Calculated properties

Compound & Space group & Case & Method & Remark & Substitution energy [eV] \\
\hline
monoclinic hafnium triselenide & #11 & substitutional Re on the Se site (site 1 of 3), 1-in-24 replacement & HSE06+D3(BJ) & doubtful: it includes the strain energy of another functional's geometry & 2.70 \\
geikielite (magnesium titanate) & - & substitutional Pd on the Ti site, 1-in-8 replacement & HSE06 & - & 9.16 \\
triclinic In3ZnAsTe4 & #1 & substitutional Sb on the Zn site, 1-in-4 replacement & r2SCAN & - & 2.62 \\
triclinic W2Nb2S5Se3 & #1 & substitutional P on the Se site (site 1 of 3), 1-in-6 replacement & r2SCAN-L & doubtful: it includes the strain energy of another functional's geometry & 1.27 \\
GaTi2C MAX phase & #194 & substitutional Pt on the Ti site, 1-in-16 replacement & PET-OMat-S (machine-learned potential) & - & 1.88 \\
orthorhombic Pd3ZrGe2 & #26 & substitutional Hf on the Zr site, 1-in-4 replacement & r2SCAN+SOC & doubtful: it includes the strain energy of another functional's geometry & 0.26 \\
half-Heusler RhThSb & - & substitutional P on the Sb site, 1-in-8 replacement & r2SCAN & - & 0.40 \\
Zr5P2Se4 & C2/m & Sc substituting for Zr (site 1 of 3), 1 in 15 & HSE06+D3(BJ) & - & -0.53 \\
rhombohedral Bi3In3S8 & #166 & substitutional Cd on the In site (6-fold site), 1-in-6 replacement & PBEsol & - & -0.30 \\
trigonal Al2Ga4P3Sb3 & #156 & substitutional Ge on the Ga site (site 2 of 4), 1-in-12 replacement & PBEsol & doubtful & 0.88 \\
trigonal CuNb2CS2 & #156 & substitutional Ta on the Nb site (3-fold site), 1-in-8 replacement & SevenNet-l3i5 (machine-learned potential) & - & 0.01 \\
Pt3B & P2221 & Ga substituting for B, 1 in 8 & r2SCAN & - & 0.80 \\
monoclinic Fe2KRbSe4 & #5 & substitutional Ni on the Fe site (site 2 of 2), 1-in-8 replacement & HSE06 & - & 1.06 \\
Ge9Si7 & Cm & In substituting for Ge (site 8 of 9), 1 in 18 & PET-OMAD-S (machine-learned potential) & - & 0.71 \\
triclinic ScSbSe2Te & #1 & substitutional Br on the Te site (next to 2 Sb and 1 Sc), 1-in-6 replacement & HSE06+D3(BJ) & - & 0.25 \\
tetragonal AgCoRu6 & #123 & substitutional Cd on the Ag site, 1-in-4 replacement & PET-OMat-S (machine-learned potential) & - & -0.13 \\